When gamma-P3N5 (-1.2% (001) biaxial strain) is calculated with DFT (PBEsol), the electron effective mass is 0.88 m_e. When ordered ZnS0.5Se0.5 [R3m] is calculated with PBE+D3(BJ), the calculated band gap is 1.5 eV.